Calculated properties

Calculations on a Cl atom (bonded to W, and to Ir of the surface; one of 4 alike) of intact adsorbed WCl6 on bare (111)-oriented iridium surface (coverage 0.98 per nm²) with RPBE ΔSCF on r²SCAN+rVV10 geometries (remark: its lab check passed, but had no case like this; at best metastable, as a reacted form is lower) yield a Cl 2p3/2 core-level binding energy (CLBE, Fermi-level reference, aligned to one measured peak) of 198.24 eV.